First-principles data

bare Rh(111), Cl atom (in Cl2Si; bonded to Si, and to Rh of the surface) of reacted SiH2Cl2 (split into Cl2Si (on Rh) and 2 × H (on Rh)), coverage 1.01 per nm²; r²SCAN on r²SCAN+rVV10 geometries (remark: other products may be lower); Bader charge of Cl (ground state) -0.66 e; Bader charge of Cl (with the core hole, counting its charge) -0.08 e; adsorbate's gain of Bader electrons with the core hole (which overstates the charge transfer) 0.73
first transition state in the aqueous cleavage of the Si-O bond of Si(OH)2F-OSiH3 (a cluster model of SiO2) by acid hydrolysis with H3O⁺, 4 further explicit waters, etchant at 1 mol/L, associative path; at this point: Si-O forms; B3LYP-D4/C-PCM; Si-O distance (bond to the leaving group) 1.617 Å; magnitude of the imaginary frequency 144 cm-1; Si-O distance (forming bond) 2.338 Å; angle between the forming bond and the bond to the leaving group 81 degrees